crystal  space group  system  functional  remark  energy relative to the P63mc order [meV/atom]
trigonal Ga2STe  P3m1  P3m1 site ordering, fraction of unlike pairs = 33%  PET-OMAD-S+D3(BJ) (machine-learned potential)  -  -2.500
trigonal Ga2SeTe  P-3m1  P-3m1 site ordering, fraction of unlike pairs = 17%  PBEsol+D3  doubtful: it includes the strain energy of another functional's geometry  4.920
TaTiPtAl3  P-6m2  -  EAM (force field)  doubtful: it relaxed to a cell whose proportions differ from the given one's by over 8%  -9.396
HfTiAsSb  P3m1  P3m1 order with 25% unlike pairs  PET-OMAD-S (machine-learned potential)  -  -73.21
hexagonal CaINSr  P-6m2  P3m1 site ordering, fraction of unlike pairs = 100%  hybrid DFT (HSE06)  -  0.224
GaAl2Sb3  P3m1  P3m1 order with 33% unlike pairs  r²SCANh  doubtful: it includes the strain energy of another functional's geometry  -0.052
monoclinic As3Ga4Sb  Pm  -  GFN1-xTB (tight binding)  -  2.395